1. SnAgNaBaSe₄ [C2, monoclinic]: DFT-PBE shortest Ba nearest-neighbour distance 3.481 angstrom, distance from Ba to its farthest first-shell neighbor 3.530 angstrom
2. BaS₂ [C2/c, monoclinic]: DFT-PBEsol shortest Ba nearest-neighbour distance 3.106 angstrom, distance from Ba to its farthest first-shell neighbor 3.213 angstrom
3. Pd₂BaCSe [P4mm, tetragonal], +2% biaxial strain parallel to (100), zero out-of-plane strain: DFT-PBEsol (remark: doubtful) shortest Ba nearest-neighbour distance 3.213 angstrom
4. ZnBa₂N₂ [I4/mmm, tetragonal], (100) in-plane biaxial strain of -3%: DFT-PBEsol (remark: doubtful) shortest Ba nearest-neighbour distance 2.512 angstrom
5. rhombohedral TaBiBa₂O₆: DFT-PBEsol (remark: doubtful) shortest Ba nearest-neighbour distance 2.713 angstrom
6. monoclinic BiBaO₃ [C2/m, monoclinic]: DFT (r2SCAN) (remark: doubtful) shortest Ba nearest-neighbour distance 2.696 angstrom, distance from Ba to its farthest first-shell neighbor 2.837 angstrom